Simulation summary

Formula	Space group	Method	Conduction-band density-of-states effective mass [m₀]	Effective DOS Nc (T = 300 K) [cm^-3]	E_CB2 − E_CB1 [eV]	Effective hole mass [m₀]	Valence band DOS mass [m₀]	Valence-band effective DOS at 300 K [cm^-3]
Ag2BaSe2	Pnma, no. 62	r2SCAN+rVV10	0.20	2.2e+18	0.93	0.57	0.84	1.9e+19
C6H7ClN2O2	P-1, no. 2	r2SCAN+rVV10	4.0	2e+20	0.27	4.1	6.8	4.4e+20
RbBa2N15	P2/c, no. 13	r2SCAN meta-GGA	2.0	7.2e+19	0.05	7.6	6.3	4e+20
CsSbClF3	I-42m, no. 121	r2SCAN meta-GGA	7.1	4.7e+20	0.00	2.2	4.0	2e+20